aqueous [Au(C3H4N2)(H2O)3]³⁺ (square planar, singlet, ligand bound by 1 ring N, protonated at ring N; ligand, in any protonation state: imidazole) was studied in B3LYP-D4/C-PCM with no outer waters, where its Au–N(ring) distance equals 1.975 Å, its shortest Au–OH2 bond length equals 2.013 Å and its longest Au–O(aqua) distance equals 2.052 Å.